Simulation summary

AlB4N5 (space group I-4m2), -0.5% biaxial strain in the (100) plane by DFT (PBEsol) -> electron effective mass 0.50 m_e
tetragonal YC2 (space group I4/mmm), +5.4% shear strain between [100] and [001] by PET-MAD-S 1.6 (machine-learned potential) -> energy relative to the unstrained cell 1.554 meV/atom, shear stress 0.716 GPa
Al3InSTe5 (space group Cm), P = 4.5 GPa by vdW-DF-cx -> theoretical smallest direct gap 0.471 eV
CdPb2S2Se (space group Imm2) by DFT (PBEsol) -> volume 24.6 Å³/atom
IrMn3RhSe8 (space group Cm), P = 1 GPa by hybrid DFT (HSE06) (remark: not the ground state) -> theoretical band gap 0.00 eV
MgNbRh2 (space group Fm-3m) by AM05 -> density of states within about 0.2 eV of the Fermi level 0.804 states/eV per atom, mean Fermi velocity 2.786 10⁵ m/s
C3Mo2Ti2 (space group R3m) by DFT (r2SCAN) -> density of states within about 0.2 eV of the Fermi level 0.554 states/eV per atom
Hf2TaS4Se2 (space group Cm) by r2SCAN+D3(BJ) -> density of states within about 0.2 eV of the Fermi level 0.299 states/eV per atom
AlFe3Mn4 (space group Immm) by DFT (PBEsol) (remark: doubtful) -> density of states within about 0.2 eV of the Fermi level 0.830 states/eV per atom, spin polarisation near the Fermi level 41.28 %, largest spin moment on one atom 2.454 μB
Al6Cu3Pt (space group P3m1) by DFT (r2SCAN) -> volume 15.0 Å³/atom
Rh4Y3Zr (space group P4/mmm), -1% (001) biaxial strain by DFT (PBEsol) -> mean in-plane stress, positive in tension -2.220 GPa
Ba5Ga (space group P4/mmm) by DFT (PBEsol) -> theoretical band gap 0.00 eV